- Si dangling bond (backed by three C) with added S near the interface of nitrided SiO2 on the polar faces of 4H-SiC, 0.7 Å into the 4H-SiC from interface 1 (4H-SiC Si face (0001), SiO₂ nitrided): HISS (remark: one site in one model; the site was built around H, so may be tight; a lower structure may be missing; its depth differs with its charge; not checked against measurements) passivation reaction energy (negative if exothermic) exchanging atoms with orthorhombic S8 (Fermi level at mid-gap of 4H-SiC) -0.52 eV, passivation reaction energy (negative if exothermic) from H2S, releasing H2 (Fermi level at mid-gap of 4H-SiC) -0.03 eV
- oxygen vacancy with incorporated sulfur near the interface between amorphous HfO₂ and the amorphous InGa₃Zn₂O₈ beneath it, a-HfO₂ side of interface 1, d = 0.2 Å: DFT-r2SCAN (remark: one site in one model; includes a wider rearrangement of the stack; a lower structure may be missing; the passivant doesn't stay bonded at the defect; an unsure charge correction; not checked against measurements) reaction energy of passivation against elemental orthorhombic S₈ (negative if exothermic), E_F at gap center of a-InGa₃Zn₂O₈ -2.87 eV, reaction energy of defect + H₂S → passivated defect + H₂ (negative if exothermic), Fermi level at mid-gap of amorphous InGa₃Zn₂O₈ -2.59 eV